With rev-vdW-DF2, we obtain for the band of the O-H stretch of weakly hydrogen-bonded OH bonded to Si (the lower in wavenumber of 2 such; one mode per cell) at the reacting site before the step O-HfBr3* + H → O-HfBr2* + HBr (earlier: HfBr4 binds at O-H and loses Br as HBr) on α-cristobalite SiO2(101) with 4.9 single silanols per nm² (1.6 nm² cell) (remark: not checked against measurements) an infrared intensity (per cell, field normal to the surface) of 120 km/mol.

Calculations on the band of the C-H stretch of CH3 bonded to N (the 3rd highest in wavenumber of 3 such; one mode per cell) at the reacting site after the step N-H* + Hf(NMe2)4 → N-Hf(NMe2)3* + HNMe2 on amorphous Si3N4 slab bearing 4.3 NH2 and 4.3 NH per square nanometer of surface (1.2 nm² cell) with GGA-PBEsol (remark: not checked against measurements; one small patch, and a learned potential made the glass; the product may have lower forms) yield an infrared intensity (per cell, field normal to the surface) of 0.1 km/mol.

With rev-vdW-DF2, we obtain for the band of the antisymmetric Hf-Cl stretch of Cl bonded to Hf (mixed with the antisymmetric In-O stretch of O bonded to Hf and three In; the higher in wavenumber of 2 such; one mode per cell) at the reacting site after the step O-H* + HfCl4 → O-HfCl3* + HCl on hydroxyl-bearing (111) face of In2O3 (bixbyite structure) with 3.4 OH per nm² in bridging sites (1.8 nm² cell) (remark: not checked against measurements; noisy force constants; the product may have lower forms; less sure, as it couples to atoms that were held) an infrared intensity (per cell, field normal to the surface) of 0.0 km/mol.

With r2SCAN+rVV10, we obtain for the band of the Si-H stretch of SiH bonded to three Si (one mode per cell) at the reacting site before the step Br* + H* → HBr(g) (at the two atoms of one dimer (Si-Br and Si-H)) on otherwise unpassivated Si(001)-2×1 surface (2.4 nm² cell) (remark: not checked against measurements) an infrared intensity (per cell, field normal to the surface) of 11 km/mol.

With GGA-PBEsol, we obtain for the band of the C-H stretch of CH3 bonded to Mo and Si (the 3rd highest in wavenumber of 3 such; one mode per cell) at the reacting site after the step SiHMe3 → SiMe3* + H* on pristine Mo(110) (1.1 nm² cell) (remark: not checked against measurements; the product may have lower forms) an infrared intensity (per cell, field normal to the surface) of 0.2 km/mol.

With r2SCAN+rVV10, we obtain for the band of the Zn-O stretch of O bonded to Ga, In and Zn (mixed with the In-O stretch of O bonded to Ga, In and Zn; skeletal bend at Ga bonded to five O; one mode per cell) at the reacting site after the step O-H* + ZnEt2 → O-ZnEt* + C2H6 on amorphous InGaZnO4 with 6.9 OH/nm² (1.2 nm² cell) (remark: not checked against measurements; one small patch, and a learned potential made the glass; noisy force constants; the product may have lower forms) an infrared intensity (per cell, field normal to the surface) of 85 km/mol.

With rev-vdW-DF2, we obtain for the band of the rock of CH3 bonded to Si (the highest in wavenumber of 3 such; 3 modes per cell) at the reacting site after the step O-H* + SiMe3(NMe2) → O-SiMe3* + HNMe2 on Si0.5Ge0.5(100) surface with OH on the dimer Si and H on the dimer Ge, in a zigzag pattern along each row (1.2 nm² cell) (remark: not checked against measurements; one random arrangement of the alloy; the product may have lower forms) an infrared intensity (per cell, field normal to the surface) of 54 km/mol.

Calculations on the band of the scissor of BH2 bonded to two Ge (one mode per cell) at the reacting site after the step B2H6(g) → BH3* + BH3(g) (at two bonded surface atoms (bare Ge and bare Ge)) on otherwise hydrogen-terminated Ge(110) surface (1.4 nm² cell) with GGA-PBEsol (remark: not checked against measurements; the product may have lower forms) yield an infrared intensity (per cell, field normal to the surface) of 18 km/mol.